Calculated properties

Q: What does SOGGA give for a two-dimensional structure of Mo₄S₅Se₂Te (remark: doubtful)?
A: The electron affinity (EA) is 3.80 eV.